Computed values

## ordered Hf0.5Zr0.5Sb0.5As0.5 [P63mc]
HSE results
average DOS within approximately ±0.4 eV of the Fermi level: 0.240 states/eV per atom

## HfNb2B4 [Immm]
OFR2 results
average DOS within approximately ±0.4 eV of the Fermi level: 0.175 states/eV per atom

## ordered Sn0.6Ge0.4 [I-4m2]
LDA results
average DOS within approximately ±0.4 eV of the Fermi level: 0.088 states/eV per atom

## HfZr3N [Pm-3m]
r²SCAN results
average DOS within approximately ±0.4 eV of the Fermi level: 0.800 states/eV per atom
shear modulus (VRH average): 78.00 GPa
VRH-averaged elastic modulus E: 197.9 GPa
elastic tensor component C11: 221.7 GPa
elastic tensor component C12: 103.2 GPa
elastic tensor component C44: 93.78 GPa